We ran PBE on cubic strontium zirconium trioxide in Pm$\bar{3}$m, No. 221 and found that its modulus of rigidity (Hill average) is 91.05 GPa, its modulus of elasticity (Hill average) is 227.8 GPa, its elastic stiffness coefficient c$_{11}$ is 311.4 GPa, its elastic stiffness coefficient c$_{12}$ is 72.71 GPa and its elastic stiffness coefficient c$_{44}$ is 75.90 GPa. Experimentally, SrZrO3 (perovskite, Pnma) has a Young's modulus of 170 GPa.